DFT results

When interfacial phosphorus impurity on silicon lattice sites, TiN(001) on Si(001) (1.35×10¹⁴ per cm²) is calculated with DFT (r2SCAN) (remark: an idealized interface; this method failed its lab check), the electron barrier is 0.27 eV and the hole barrier is 0.51 eV.
When P4/mbm Hf3Si2(111) on Ia-3 La2O3(110) is calculated with r²SCAN+rVV10 with HSE06 band edges (remark: this method failed a lab check: a barrier's change between two metals on one substrate), the electron barrier is 1.02 eV and the hole barrier is 3.90 eV.
We ran r²SCAN+rVV10 with HSE06 band edges on CuPd(110) bonded to 4H-structured SiC(10−10) and found that its electron barrier is 1.80 eV.
When Sn(100) on HfGeO4(112) (scheelite structure) is calculated with r²SCAN+rVV10 with HSE06 band edges, the electron barrier is 2.80 eV.